Calculated properties

formula, symmetry, functional, result
Ba2P, I4_1/amd, MACE-MPA-0 (machine-learned potential), lowest optical-branch frequency at the BZ center (negative for an imaginary mode) 39.78 cm-1
SnTi3CGe3, P3m1, PBEsol+DMFT, maximum PM-phase persistent d-shell moment 0.224 Bohr magnetons; maximum short-time (τ = 0) d-shell moment 1.637 Bohr magnetons; effective mass enhancement 1.216